Compound & Symmetry & Case & measured & Method & Calculated minimum direct band gap [eV] \\
\hline
3C-SiC & F-43m & +1% uniaxial strain along [110] & unstrained SiC (3C, F-43m): smallest direct gap 6.0 eV (298 K) & LDA & 4.514 \\
B1 KF & - & +1% isotropic strain within the (001) plane & unstrained KF (rocksalt, Fm-3m): band gap 10.7 eV & GW (G0W0 from LDA) & 10.09 \\
alpha-BeSO₄ & - & +2.4% isotropic strain within the (001) plane & - & HSE06@PBE & 9.051 \\
zinc blende AlAs & - & +1.6% [001] uniaxial strain & unstrained AlAs (F-43m): smallest direct gap 3.01 eV (300 K) & HSE06@PBE & 2.684 \\